Calculated properties

PBE0@PBE gives a two-dimensional crystal of tin selenide (SnSe₂) an ionization potential of 6.9 eV.

PBE0 gives a Cu-on-Mg substitution (site 1 of 2) in magnesium zinc oxide (MgZn₂O₃) (space group Cm, #8) (1 in 6) a calculated gap between filled and empty levels of 3.696 eV, a net spin moment of the cell of 1 μB and a largest spin moment on one atom of 0.776 μB.

PW91 gives a (010) slab of tungsten molybdenum silicide (WMo₂Si₆) (space group Immm, #71) (7.8 Å film) (remark: doubtful: it includes the strain energy of another functional's geometry) a surface energy of 2.3 J/m².

PBE gives a Fe-on-Ni substitution in platinum palladium nickel silicide (Pt₂PdNiSi₄) (space group Pm, #6) (1 in 4) a lattice constant a of 5.479 Å, a lattice constant b of 3.522 Å, a lattice constant c of 5.998 Å, a mean distance from the doped site to its 10 nearest neighbours of 2.576 Å and a change in volume per atom of -0.426 %.

PBEsol gives A-type Sc₂O₃ (0001) (11.1 Å film) a surface energy of 0.6 J/m².

WC gives tungsten tantalum telluride (WTaTe₄) (space group P-6m2, #187) (remark: doubtful: it includes the strain energy of another functional's geometry) a formation energy of -0.2 eV per atom.

PET-OMat-S (machine-learned potential) gives a Ga-on-Fe substitution in intermetallic Co₂FeAl (space group Fm-3m, #225) (1 in 8) a substitution energy of -0.2 eV.

PBEsol gives a neutral vacant Al site in magnesium copper aluminum oxide (MgCuAl₄O₈) (space group F-43m, #216) (28-atom cell, from the pure elements) a formation energy of 11.1 eV.